Calculated properties

[r2SCAN with HSE06 band edges] Co3Os gate electrode on a-ZrO2 (remark: a learned potential made the glass; doubtful): p-SBH = 3.446 eV
[r2SCAN with HSE06 band edges] crystalline MoTc gate electrode on a-HfSiO4 (remark: a learned potential made the glass; doubtful): p-SBH = 4.42 eV
[r2SCAN with HSE06 band edges] BaCr gate electrode on a-ZrO2 (remark: a learned potential made the glass; doubtful): p-SBH = 4.344 eV
[r2SCAN with HSE06 band edges] crystalline MoTaC2 on amorphous ZrO2 with 4.5 O/nm² between them (remark: a learned potential made the glass; doubtful): p-SBH = 3.932 eV
[r2SCAN with HSE06 band edges] crystalline ZrN gate electrode on a-Al2O3, interfacial oxygen 4.5 nm⁻² (remark: a learned potential made the glass; doubtful): p-SBH = 3.807 eV
[r2SCAN with hybrid band edges] amorphous Ge0.6Ga0.4O1.8 on 4H-SiC (remark: a learned potential made the glass): valence band offset (hole barrier) = 3.045 eV
[r2SCAN with HSE06 band edges] largely disordered RhZr on amorphous HfO2 (remark: a learned potential made the glass; doubtful): p-SBH = 4.295 eV
[r2SCAN with HSE06 band edges] crystalline Ta3ZrN4 on amorphous Al2O3 with 2 O/nm² between them (remark: a learned potential made the glass; doubtful): p-SBH = 3.10 eV
[r2SCAN with HSE06 band edges] Mo3Y gate electrode on a-ZrO2 (remark: a learned potential made the glass; doubtful): p-SBH = 4.334 eV
[r2SCAN with hybrid band edges] interface between a-Zr0.7Si0.3O1.45N0.36 and GaN (remark: a learned potential made the glass): valence band offset (hole barrier) = 0.182 eV
[r2SCAN with HSE06 band edges] CoTl gate electrode on a-ZrO2 (remark: a learned potential made the glass; doubtful): p-SBH = 3.847 eV
[r2SCAN with HSE06 band edges] crystalline HfNb gate electrode on a-HfSiO4, interfacial oxygen 4.5 nm⁻² (remark: a learned potential made the glass; doubtful): p-SBH = 4.879 eV
[r2SCAN with hybrid band edges] interface between a-Zr0.6Si0.4O2 and GaN (remark: a learned potential made the glass): valence band offset (hole barrier) = 1.496 eV
[r2SCAN with HSE06 band edges] FeLu gate electrode on a-SiO2 (remark: a learned potential made the glass; doubtful): p-SBH = 5.803 eV
[r2SCAN with hybrid band edges] amorphous Si0.6B0.4O0.72N0.72 on 4H-SiC (remark: a learned potential made the glass): valence band offset (hole barrier) = 0.608 eV
[r2SCAN with HSE06 band edges] RhTc gate electrode on a-HfO2 (remark: a learned potential made the glass; doubtful): p-SBH = 3.535 eV
[r2SCAN with HSE06 band edges] Co3Ti gate electrode on a-SiO2 (remark: a learned potential made the glass; doubtful): p-SBH = 5.136 eV
[r2SCAN with HSE06 band edges] Be3Mo on amorphous SiO2 (remark: a learned potential made the glass; doubtful): p-SBH = 5.478 eV
[r2SCAN with HSE06 band edges] Co3Sb on amorphous HfO2 (remark: a learned potential made the glass; doubtful): p-SBH = 3.226 eV
[r2SCAN with hybrid band edges] interface between a-Y0.8Zr0.2O1.6 and 4H-SiC (remark: a learned potential made the glass): valence band offset (hole barrier) = 2.717 eV
[r2SCAN with hybrid band edges] interface between a-Si0.8Pr0.2O1.9 and GaN (remark: a learned potential made the glass; 4f levels left out): valence band offset (hole barrier) = 1.766 eV
[r2SCAN with HSE06 band edges] Lu3Ti gate electrode on a-SiO2 (remark: a learned potential made the glass; doubtful): p-SBH = 5.854 eV
[r2SCAN with HSE06 band edges] largely disordered LuY gate electrode on a-ZrO2 (remark: a learned potential made the glass; doubtful): p-SBH = 4.361 eV
[r2SCAN with HSE06 band edges] crystalline TiAlN2 gate electrode on a-ZrO2, interfacial oxygen 4.5 nm⁻² (remark: a learned potential made the glass; doubtful): p-SBH = 3.205 eV